Simulation summary

## an O vacancy with added H and F near the interface of monoclinic HfO2(001) on amorphous SiO2, 0.2 Å into the monoclinic HfO2 from interface 1
TASK results
remark: one site in one model; a metastable level in HSE06; includes a wider rearrangement of the stack; the same calculation in HSE06 missed its lab check
E(+2/+1) − Ev, m-HfO2: 4.70 eV
E(0/-1) − Ev, m-HfO2: 5.01 eV
E(-1/-2) − Ev, m-HfO2: 5.04 eV